Calculated properties

Calculations on Ru(10-15) with adsorbed O2 with rev-vdW-DF2 (remark: this method missed its lab check; some starts fell apart, so it may be short-lived) yield an E_ads (negative if bound) of -2.83 eV and a reaction energy of formation from gaseous H2O and gaseous H2 of 2.02 eV.
Calculations on an isolated pair of neutral Zn and Pd atoms (lowest electronic state found, head-on collision, by centre-of-mass energy) with scalar-relativistic LDA (remark: not checked against measurements) yield a classical turning point at 1000 eV of 0.614 angstrom and a classical turning point at 3000 eV of 0.4445 angstrom.
With r2SCAN+rVV10, we obtain for P42/nmc tetragonal HfO2 containing 9.38% lanthanum and 9.38% phosphorus on the metal sites (stress-free, one quasi-random Hf26La3P3O64 cell) (remark: not checked against measurements; the tetragonal cell is distorted, and is tetragonal only on average) a Hill-averaged bulk modulus of 144 GPa and an arithmetic mean of the Voigt and Reuss shear moduli of 40 GPa.
Calculations on polar orthorhombic (Pca21) Hf0.5Zr0.5O2 with Ca on 6.25% of the cation sites and compensating vacancies on 3.12% of the O sites ((001) film at -2% biaxial strain, one quasi-random Hf15Zr15Ca2O62 cell, single domain, axis 1 the long one and 3 along the polarization as counted from fluorite) with r2SCAN+rVV10 (remark: not checked against measurements) yield a piezoelectric modulus d33,f of a laterally clamped film along the surface normal of -1.69 pm/V.